Computed values

ZrHf5N4O6 (space group Cm)
functional: hybrid DFT (HSE06)
formation energy per atom: -2.82 eV atom⁻¹

CeTeCl (space group P4/nmm)
functional: DFT (r2SCAN)
formation energy per atom: -2.12 eV atom⁻¹

CdZn2Be3Se3Te3 (space group P31m)
functional: MS1
formation energy per atom: -0.57 eV atom⁻¹

Ca-Au-Zn compound Ca6AuZn5 (space group Cmmm)
functional: BEEF-vdW
remark: doubtful: it includes the strain energy of another functional's geometry
formation energy per atom: -0.35 eV atom⁻¹

Zr3MoAl2N2 (zirconium molybdenum aluminum nitride) (space group P3m1)
functional: DFT (PBEsol)
formation energy per atom: -0.97 eV atom⁻¹

InBi3Te4 (space group I4/mmm)
functional: BEEF-vdW
remark: doubtful: it includes the strain energy of another functional's geometry
formation energy per atom: -0.14 eV atom⁻¹

Ca3SiN3 (space group R-3)
functional: DFT (r2SCAN)
formation energy per atom: -1.28 eV atom⁻¹

CdMn2Br6 (space group P-31m)
functional: BEEF-vdW
remark: doubtful: it includes the strain energy of another functional's geometry
formation energy per atom: -1.04 eV atom⁻¹

Nb4W2Si3Ge (space group Amm2)
functional: DFT-LDA
formation energy per atom: -0.46 eV atom⁻¹

Ti-Co compound Ti2Co (space group Fd-3m)
functional: DFT (r2SCAN)
formation energy per atom: -0.22 eV atom⁻¹

Ca2AsH (space group P4/nmm)
functional: SevenNet-l3i5 (machine-learned potential)
formation energy per atom: -0.95 eV atom⁻¹

TaV3Ir2Co4 (space group Amm2)
functional: PET-OMat-S (machine-learned potential)
formation energy per atom: -0.26 eV atom⁻¹